{"compound": "AlAuEu", "space_group": "No. 62", "method": "DFT (r2SCAN)", "volume dependence of the magnetic moment, ∂ln m/∂ln V": 0.04, "B [GPa]": 71.4}
{"compound": "Mo₆Ta₂Ti", "space_group": "No. 162", "method": "DFT (r2SCAN)", "mean net atomic charge of Ti from Bader analysis [e]": 1.13, "mean net atomic charge of Ta from Bader analysis [e]": 0.47, "mean net atomic charge of Mo from Bader analysis [e]": -0.35}
{"compound": "C₁₈H₁₂AuS₁₂", "space_group": "No. 2", "method": "r²SCAN+rVV10", "magnetic polarization J [T]": 0.007, "degree of spin polarisation at the Fermi energy [%]": 25}
{"compound": "HfMnSi", "space_group": "No. 62", "method": "DFT (r2SCAN)", "magnitude of the Mn quadrupole coupling constant [MHz]": 12.3, "highest zero-field quadrupole resonance frequency of the Mn nuclei [MHz]": 3.27, "Si-site Vzz [×10²¹ V/m²]": 1.11, "ηQ(Si)": 0.63}
{"compound": "MnMoP₂Sr", "space_group": "No. 119", "method": "DFT (r2SCAN)", "magnetic polarization J [T]": 0.38, "degree of spin polarisation at the Fermi energy [%]": -24}
{"compound": "InPd₁₄Sb", "space_group": "No. 123", "method": "DFT (r2SCAN)", "real dielectric function ε1(633 nm)": -11, "imaginary part of the dielectric constant at a wavelength of 633 nm": 19}
{"compound": "Bi₂Sc₃Zr", "space_group": "No. 115", "method": "DFT (r2SCAN)", "shear modulus G [GPa]": 36.1, "modulus of elasticity [GPa]": 93.2, "Poisson's ratio": 0.29, "ρ [g/cm³]": 7.28, "B [GPa]": 74.4, "universal anisotropy": 0.60}
{"compound": "As₃PS₄Sc₈", "space_group": "No. 166", "method": "DFT (r2SCAN)", "3d orbital population per Sc atom (occupied states)": 1.9, "centre of gravity of the occupied Sc 3d states with respect to the Fermi energy [eV]": -3.46, "4s orbital population per As atom (occupied states)": 1.6, "centre of gravity of the occupied As 4s states with respect to the Fermi energy [eV]": -11.64, "4p orbital population per As atom (occupied states)": 4.1, "centre of gravity of the occupied As 4p states with respect to the Fermi energy [eV]": -3.42}
{"compound": "BaPtP", "space_group": "P-6m2", "method": "DFT (r2SCAN)", "CIELAB lightness": 80, "colour parameter a*": -7, "b*": 20, "chroma C*": 22}
{"compound": "In₂IrLaTe", "space_group": "No. 123", "method": "r²SCAN+rVV10", "mean atomic volume [Å^3/atom]": 29}
{"compound": "InNbF6", "space_group": "R-3", "method": "DFT (r2SCAN)", "mean net atomic charge of In from Bader analysis [e]": 1.01, "mean net atomic charge of Nb from Bader analysis [e]": 3.16, "mean net atomic charge of F from Bader analysis [e]": -0.69}
{"compound": "GaMn₇N₂", "space_group": "No. 123", "method": "DFT (r2SCAN)", "unscreened plasma energy of the conduction electrons [eV]": 2.75, "lowest principal unscreened plasma frequency [eV]": 2.03, "solar absorptivity of the opaque material [%]": 51, "luminous transmittance of a 10 nm thick film [%]": 30, "mean imaginary dielectric constant ε₂ due to interband transitions at wavelengths of 800 to 2500 nm": 25}
{"compound": "LaMg₂NiSr", "space_group": "No. 123", "method": "DFT (r2SCAN)", "CIELAB lightness": 75, "colour parameter a*": 1, "b*": 0.00, "chroma C*": 2}
{"compound": "ScNi2RhB", "space_group": "P4/mmm", "method": "DFT (r2SCAN)", "Drude plasma energy ħΩ_p [eV]": 3.64, "Fermi-surface rms average of vF [×10⁵ m/s]": 3.13, "ρλ [×10⁻¹⁶ Ω m²]": 12.6, "lowest plasma frequency ωp [eV]": 3.57, "maximum plasma energy ħω_p [eV]": 3.76, "ρλ along the most favorable axis [×10⁻¹⁶ Ω m²]": 12.3}
{"compound": "Ba2Pt6ZnAs", "space_group": "C2/m", "method": "DFT (r2SCAN)", "Fermi-level DOS including spin-orbit effects [per eV per atom]": 0.39}
{"compound": "Ru₃Si₂Ta", "space_group": "No. 123", "method": "DFT (r2SCAN)", "real dielectric function ε1(633 nm)": 12, "imaginary part of the dielectric constant at a wavelength of 633 nm": 13}